Calculated properties

When SiC: 4H-SiC with 1 C, 2 N and 1 P added, and 3 Si removed, structure a7674e is calculated with PBEsol, the energy change from the start is -0.74 eV.
When Si: the Si(001) surface with 1 As, 1 P and 4 H added, structure 2d3df6 is calculated with PBEsol, the energy change from the start is -4.08 eV.
When HfO2: polar orthorhombic HfO2 with 1 La, 1 O and 1 Ta added, and 2 Hf removed, in charge state −2, structure 781b51 is calculated with DFT-r2SCAN, the energy change from the start is -0.21 eV.
We ran PBEsol on AlN: AlN with 1 B, 1 Sc and 1 H added, and 2 Al removed, in charge state −1, structure 1d6cd0 and found that its energy change from the start is -1.72 eV.
When SiO2: α-quartz with 1 N added and 2 O removed, in charge state +1, structure b55d70 is calculated with PBEsol, the energy change from the start is -0.24 eV.